- CdPd2Y3 (P4/mmm): SG4 density of states within about 0.2 eV of the Fermi energy 0.653 states/eV per atom